Simulation summary

According to HSEsol, tetragonal Cu4AgAl5 [#123] (remark: doubtful: it relaxed to a cell whose proportions differ from the given one's by over 8%) has a density of states within about 0.2 eV of the Fermi level of 0.249 states/eV per atom.
At the mBEEF level, rhombohedral Pb2CdSn2S5 [#166] (remark: doubtful: it includes the strain energy of another functional's geometry) shows a formation energy of -0.45 eV/atom.
At the B3LYP level, C10H10FeN4O10 [P-1] (at 4.5 GPa) shows a net magnetic moment of 0.11 μB/atom.
According to DFT-PBEsol, cubic Re4Fe7RhSi4 [#215] has a density of 11.72 g/cm³, a mean distance to the nearest neighbour of 2.450 Å, a lattice constant a of 5.763 Å and a mean distance from the Re site to its 14 nearest neighbours of 2.663 Å.